We ran GGA-PBEsol on substitutional Ga on the Ta site at the 1/2⟨111⟩ edge dislocation in Ta (Im$\bar{3}$m, cubic) (dislocation with b = 1/2⟨111⟩ lying along ⟨112⟩ in the (110) slip plane, defect–image distance 8.0 Å along the line) and found that its nearest-neighbor distance of Ga in the bulk is 2.85 Å and its q_Löwdin(Ga), bulk is -0.78 e. When Ga on Si's site at the C core of the 90° Shockley partial in SiC (F-43m) (Burgers vector 1/6⟨112⟩, line along ⟨110⟩, glide plane (111), core structure: glide set, with the double-period reconstruction, one defect per 12.3 Å of line) is calculated with r²SCAN, the d$_{NN}$(Ga), bulk, q = -1 is 2.00 Å and the Löwdin atomic charge on Ga in the bulk (q = -1) is 0.53 e.